Calculated properties

| crystal | space group | functional | result |
|---|---|---|---|
| Al₂CoMg | P4₂/mnm | PBE | enthalpy of formation -0.28 eV per atom |
| LiRuF4 | P21/c | r2SCAN | spin polarisation of the current along its most favourable direction 0.0 %; maximal altermagnetic spin-splitting energy 0.00 eV; average altermagnetic (AM) splitting of opposite-spin bands 0.000 eV; E(lowest non-altermagnetic order) − E(lowest altermagnetic order) -7.4 meV per magnetic atom |